First-principles data

BN (boron nitride) (F-43m, #216), N vacancy in the core of a perfect screw dislocation, Burgers vector 1/2⟨110⟩, line along ⟨110⟩, lowest-energy core found, one defect per 10.2 Å of dislocation line
functional: dielectric-dependent r2SCAN hybrid on r2SCAN geometries
remark: the same calculation in r2SCAN missed its lab check in Si
segregation energy to the dislocation for charge state +1, sign chosen so that positive means attraction: 2.05 eV